Computed values

- LaCuAuGaGe in Imm2, superlattice period 3 + 3: r2SCAN meta-GGA mean separation ⟨d⟩ between gallium and its 5 closest neighbors 2.538 angstrom